Computed values

r2SCAN gives Ge dangling bond with two Ge and one O back bonds near the Ge(001)/GeO$_2$ interface (0.9 Å into the Ge from interface 1, total charge 0, reaction: Ge• + H2 → Ge-H + H) (remark: one path at one site in one model; not checked against measurements) a reaction energy from separated reactants to separated products of 1.70 eV.
r2SCAN predicts that Be replacing Ga next to a Ga monovacancy ($\mathrm{Be_{Ga}}$–$\mathrm{V_{Ga}}$) in wurtzite GaN (net spin 2 μB at charge +2 and 1 μB at charge +1) (remark: the same atoms are lower as another defect) has a mass-weighted displacement ΔQ between the charge states (+2/+1) of 1.91 amu^½ Å and a largest displacement of an atom between the charge states (+2/+1) of 0.20 Å.
r²SCAN molecular dynamics predicts that one impact of a neutral 25 eV F atom on 1L-MoS$_2$ (incident along the normal, aimed at a point 0.1 Å from the highest Mo atom, on a line that passes 1.77 Å from S at the top and 1.80 Å from S at the top, slab at 0 K) (remark: one trajectory, not a mean) has a greatest depth of the F (below the host's highest atom, negative above it) of 0.34 Å, a closest approach of the projectile to any Mo atom of 1.29 Å, a closest approach of the projectile to any S atom of 1.78 Å, a greatest recoil energy of any of the slab's S atoms of 2.51 eV and a greatest recoil energy of any of the slab's Mo atoms of 8.87 eV.
HSE06 predicts that the Co interstitial ($\mathrm{Co_{i}}$) in B-Ta$_2$O$_5$ (remark: a lower state may be missing; this method missed its lab check on levels) has a zero phonon line (hole capture at charge +1) of 3.78 eV, a relaxation energy (hole capture at charge +1) of 1.18 eV, a mean phonon energy (hole capture at charge +1) of 57 meV, a lower bound on the Huang Rhys factor (hole capture at charge +1) of 20.6, a classical barrier to nonradiative capture (hole capture at charge +1) of 1.43 eV and an emission peak if radiative (hole capture at charge +1) of 2.60 eV.
HSE06 ΔSCF on r²SCAN geometries predicts that an O atom (neighbours Ga at 1.79 Å (which has 4 O), In at 2.01 Å (5 O), Zn at 2.03 Å (5 O); 2.15 Å from the defect) at an O vacancy holding one H (charge +1; as H on metal; the missing O was bonded to 2 In and 2 Ga; nearest metals In at 2.1 Å, Ga at 2.2 Å, Ga at 2.4 Å, In at 2.5 Å and Zn at 2.9 Å) in amorphous InGaZnO_x (In/Ga/Zn molar ratio 2/3/1) (remark: not checked against measurements; a learned potential made the glass; without the cell's charged background, about 0.2 eV higher per unit of positive charge) has a core-level O 1s binding-energy shift (relative to its element's mean in the defect-free film) of -0.45 eV.
harmonic transition-state theory on rev-vdW-DF2 gives the reaction Mo(CH2CHCH2)Cp(CO)2* → Mo(CH2CCH2)Cp(CO)2* + H* on Mo(321) precovered with 1.8 (Cp) per nm² (1.67 nm² cell) (remark: this method missed its lab check on clean surfaces' barriers; an adsorbate's ring lies on the surface, and has nearly left its metal; it may split as it lands; may be too fast, as any rise to the separated fragments isn't counted) a log10 of the forward rate constant in s⁻¹ (200 °C) of 2.0, a log10 of the forward rate constant in s⁻¹ (300 °C) of 4.1 and a log10 of the forward rate constant in s⁻¹ (400 °C) of 5.5.
r²SCAN molecular dynamics predicts that a primary knock-on aluminum atom in Al1 N1 (#186) (wurtzite structure, bonded to 4 N, 192-atom cell at 0 K, kicked along [-0.73 1 -0.27 -0.28], 43° from pointing at a bonded neighbour, on a line that passes 1.0 Å from the N atom 3.5 Å ahead, one trajectory after a recoil of 88.7 eV) has a potential energy over the perfect crystal's (at 36.65 fs) of 48.47 eV, a potential energy over the perfect crystal's (at 54.96 fs) of 61.71 eV, a potential energy over the perfect crystal's (at 80.21 fs) of 60.56 eV, a potential energy over the perfect crystal's (at 120.4 fs) of 47.92 eV, a potential energy over the perfect crystal's (at 181.3 fs) of 43.10 eV and a potential energy over the perfect crystal's (at 270.39 fs) of 31.04 eV.
HSE06 predicts that La replacing Hf next to Zr replacing Hf ($\mathrm{La_{Hf}}$–$\mathrm{Zr_{Hf}}$) in monoclinic HfO$_2$ (charge +2, spin 3/2, about C1 symmetry, nucleus: O with 1 O at 2.10 Å and 4 Hf at 2.20 to 2.45 Å, 8.04 Å from the atom with the most spin) has a net p spin on the atom (in its PAW sphere) of 0.384 electrons.